DFT results

compound	symmetry	case	theory	remark	⁹¹Zr principal hyperfine coupling constant of smallest magnitude [MHz]	zirconium-91 principal hyperfine coupling (intermediate in magnitude) [MHz]	⁹¹Zr principal hyperfine coupling constant of largest magnitude [MHz]
monoclinic zirconium(IV) oxide	P2_1/c	Mg-Ge pair (Mg(Zr)–Ge(Zr)), charge -1, spin 1/2, about C1 symmetry, nucleus: Zr with 7 O at 2.09 to 2.21 Å, 3.12 Å from the atom with the most spin	HSE06	this charge is never the stable one; the isotropic part is numerically unsure by about 3 MHz; the isotropic part lacks core polarization	4.54	4.85	5.37